Computed values

According to DFT (PBEsol), In5GaNAs5 in Cm, #8 (-1.5% uniaxial strain along [001]) has a lattice constant a of 15.37 Å, a b-axis length of 4.150 Å, a unit cell dimension c of 9.592 Å, a calculated density of 5.809 g/cc, a mean distance to the closest neighbouring atom of 2.417 Å and a smallest first-neighbour distance of nitrogen of 1.978 Å.
According to PBE+D3(BJ), BiSbTe2 in P3m1, #156 has a calculated density of 7.509 g/cc, a mean distance to the closest neighbouring atom of 3.058 Å, a lattice constant a of 4.362 Å, a unit cell dimension c of 23.59 Å and an average Sb-site bond length (first coordination sphere) of 3.073 Å.
At the DFT (PBEsol) level, LaScFe4 in F-43m, #216 shows an average volume per atom of 14.9 Å3/atom.
At the DFT (PBEsol) level, Hg3Zn2CdS3Se3 in P31m, #157 shows a heat of formation of -0.43 eV atom⁻¹.
At the vdW-DF-C09 level, TaMo3S8 in Imm2 shows a calculated energy band gap of 0.00 eV.
According to DFT (PBEsol), a freestanding sheet of WSSe (on the lattice of SnSSe) (remark: doubtful) has an E_vac − E_F of 5.38 eV.
At the GFN1-xTB (tight binding) level, zinc-blende SiGe in F-43m shows a polycrystalline P-wave velocity of 5.954 km s⁻¹, a polycrystalline transverse sound velocity of 3.280 km s⁻¹ and a Debye temperature (elastic) of 381.9 K.
At the WC level, Co2GeSi in Pmn21 (remark: doubtful: it includes the strain energy of another functional's geometry) shows a heat of formation of -0.42 eV atom⁻¹.
At the rev-vdW-DF2 level, 2H-MoTe2 in P6_3/mmc, #194 shows a calculated energy band gap of 0.70 eV. In experiments on it, the band gap is 1.04 eV (unstrained, layered flake in photodetector).
At the DFT-LDA level, alpha-GeTe in R3m shows a bulk modulus B of 48 GPa. In experiments on GeTe (R3m), the bulk modulus is 49.9 GPa.
According to DFT (PBEsol), Ba2TiRuO6 in P4/mmm, #123 (-1.5% biaxial strain in the (001) plane, other dimensions held) (remark: doubtful) has a maximum local spin moment of 0.101 μ_B.
At the DFT (PBEsol) level, AgInSe2 in P4/nmm (+1.5% biaxial strain in the (001) plane) shows a N(E) within ~0.2 eV of E_F of 0.304 states/eV per atom and an avg. in-plane stress (+ = tension) of 1.125 GPa.
At the PET-OMat-S (machine-learned potential) level, FeBC in P6_3mc, #186 (-0.5% biaxial strain in the (11-20) plane) shows an average volume per atom of 7.7 Å3/atom.
According to DFT (r2SCAN), Au2BiScO4 in P-3m1 (+1.5% biaxial strain in the (0001) plane) has a lattice constant a of 3.492 Å, a calculated density of 9.084 g/cc, a mean distance to the closest neighbouring atom of 2.088 Å, a smallest first-neighbour distance of scandium of 2.203 Å, a maximum distance from Sc to its first-shell neighbors of 2.203 Å and a relative change in the (0001) interplanar spacing of -1.116 %.
According to DFT (PBEsol), TiZrO4 in Cmmm, #65 (remark: doubtful) has a m_e* of 0.90 m_e.
At the DFT (r2SCAN) level, Co4Ni4Ge3Si5 in Pm, #6 shows an average volume per atom of 12.2 Å3/atom.
At the DFT (PBEsol) level, EuAu2Sn in Fm-3m, #225 shows an average volume per atom of 21.7 Å3/atom.
According to Stillinger-Weber (force field), HgZnSSe in R3m, #160 (at 4 GPa) (remark: without LO-TO splitting) has a highest phonon wavenumber at q = 0 (without LO–TO splitting) of 449 cm⁻¹.
According to DFT (PBE), Zr2Ti3N5 in R-3m, #166 (at 6 GPa) has a N(E) within ~0.2 eV of E_F of 0.383 states/eV per atom.
At the DFT (PBEsol) level, Ga3SbBi2 in P3m1 (remark: doubtful) shows a calculated density of 6.775 g/cc.
At the DFT (r2SCAN) level, Ti2N2O in Cmc21 (remark: without LO-TO splitting) shows a highest phonon wavenumber at q = 0 (without LO–TO splitting) of 879 cm⁻¹.
At the DFT (PBEsol) level, Pb2ZrTiO6 in R3m, #160 shows a ΔE (vs. I4mm phase) of -0.92 meV per atom.
According to DFT (PBE), a freestanding sheet of Sn2ZnO3 has an ionization energy of 5.17 eV.
At the PBE+D3(BJ) level, SnSSe in Cm, #8 (-1.2% biaxial strain in the (100) plane) shows a calculated min. direct gap of 0.894 eV.